compound, symmetry, case, method, remark, result
4H-SiC, -, "complex formed by hydrogen in an interstitial position and a substitutional aluminum impurity at the silicon site, energetically preferred configuration in each charge state", r²SCAN, the pair may not be bound; not checked against measurements, "lowest principal value of the elastic dipole (positive if it expands the crystal) (charge -2, Fermi level at the valence band top) 5.2 eV; middle principal value of the elastic dipole (positive if it expands the crystal) (charge -2, Fermi level at the valence band top) 6.1 eV; highest principal value of the elastic dipole (positive if it expands the crystal) (charge -2, Fermi level at the valence band top) 16.6 eV"
hexagonal La2O3, P-3m1, "interstitial In, in the lowest form on its migration path", GGA-PBEsol, a rival form or path lies close; not checked against measurements, "lowest principal value of the elastic dipole (positive if it expands the crystal) (charge +1, Fermi level at the valence band top) 13.0 eV; middle principal value of the elastic dipole (positive if it expands the crystal) (charge +1, Fermi level at the valence band top) 19.0 eV; highest principal value of the elastic dipole (positive if it expands the crystal) (charge +1, Fermi level at the valence band top) 19.7 eV"
wurtzite AlN, -, "nitrogen–aluminum divacancy, energetically preferred configuration in each charge state", DD-r²SCAN, not checked against measurements, lowest principal value of the elastic dipole (positive if it expands the crystal) (charge 0) 7.0 eV; middle principal value of the elastic dipole (positive if it expands the crystal) (charge 0) 12.1 eV; highest principal value of the elastic dipole (positive if it expands the crystal) (charge 0) 15.0 eV
wurtzite GaN, P63mc, "vacancy of Ga next to interstitial F, in its lowest form at each charge", DD-r²SCAN, not checked against measurements, "lowest principal value of the elastic dipole (positive if it expands the crystal) (charge -1, Fermi level at the valence band top) 6.2 eV; middle principal value of the elastic dipole (positive if it expands the crystal) (charge -1, Fermi level at the valence band top) 9.3 eV; highest principal value of the elastic dipole (positive if it expands the crystal) (charge -1, Fermi level at the valence band top) 13.1 eV"
HfO2, "Pca21, no. 29", "complex formed by a substitutional nitrogen impurity at the oxygen site and a substitutional magnesium impurity at the hafnium site, energetically preferred configuration in each charge state", HSE, the supercell may bias an open shell's anisotropy; not checked against measurements, "lowest principal value of the elastic dipole (positive if it expands the crystal) (charge +2, Fermi level at the valence band top) -2.2 eV; middle principal value of the elastic dipole (positive if it expands the crystal) (charge +2, Fermi level at the valence band top) 5.0 eV; highest principal value of the elastic dipole (positive if it expands the crystal) (charge +2, Fermi level at the valence band top) 12.8 eV"
alpha-Al2O3, R-3c, "interstitial K, in the lowest form on its migration path", r²SCAN, a rival form or path lies close; not checked against measurements, "lowest principal value of the elastic dipole (positive if it expands the crystal) (charge +1, Fermi level at the valence band top) 32.1 eV; middle principal value of the elastic dipole (positive if it expands the crystal) (charge +1, Fermi level at the valence band top) 36.9 eV; highest principal value of the elastic dipole (positive if it expands the crystal) (charge +1, Fermi level at the valence band top) 50.3 eV"
bcc Nb, -, "rhenium–vacancy pair, most stable configuration on the diffusion path", r²SCAN, the same calculation in PBEsol missed its lab check, lowest principal value of the elastic dipole (positive if it expands the crystal) -12.8 eV; middle principal value of the elastic dipole (positive if it expands the crystal) -12.8 eV; highest principal value of the elastic dipole (positive if it expands the crystal) -12.6 eV
rutile GeO2, P42/mnm, "As on Ge's site next to interstitial H, in its lowest form at each charge", HSE, not checked against measurements, lowest principal value of the elastic dipole (positive if it expands the crystal) (charge 0) 16.4 eV; middle principal value of the elastic dipole (positive if it expands the crystal) (charge 0) 20.2 eV; highest principal value of the elastic dipole (positive if it expands the crystal) (charge 0) 25.3 eV